Calculated properties

At the r²SCAN level, AlZn₃ (R-3m, rhombohedral) (ε_biax = +3% in the (0001) plane) shows a lowest optical phonon at the zone centre (negative if imaginary) of 84.32 cm⁻¹.